DFT results

We ran r2SCAN shifted to the HSE06 gap on Y₂HgOsO₈ in Cmmm and found that its α_dir(589 nm) is 21 per μm.